C8 Ge2 U9 [No. 139]
functional: DFT-PBE
E_form: -0.13 eV/atom

Al1 Mg4 Sb1 Te4 [No. 156]
functional: DFT-r2SCAN
total magnetic moment per atom: 0.00 μB/atom

RaMn(CO3)F2 [P63/m]
functional: DFT-r2SCAN
total magnetic moment per atom: 0.00 μB/atom

Mn2O3 [Pbcn]
functional: r2SCAN+rVV10
calculated density: 5.37 g/cm3
energy of cohesion: 5.16 eV/atom
measured: Mn2O3 (Ia-3): cohesive energy = 2267.9 kJ/mol (enthalpy of atomisation at 298 K); Mn2O3 (cubic, Ia-3): density = 4.81 g/cm³ (specific gravity)

Cd1 Cl1 N1 Zn1 [No. 156]
functional: DFT-r2SCAN
total magnetic moment per atom: 0.00 μB/atom

defect chalcopyrite zinc thiogallate [No. 82]
functional: DFT-r2SCAN
CBM effective mass: 0.26 m_0

barium indium oxide (BaIn2O4) [No. 11]
functional: PBEsol, fully quasi-harmonic
direction-averaged CLTE (PBEsol, full QHA, T = 300 K): 9.7 ×10⁻⁶ K⁻¹

intermetallic Mn2Fe2PdZn [No. 129]
functional: DFT-r2SCAN
theoretical energy band gap: 0.00 eV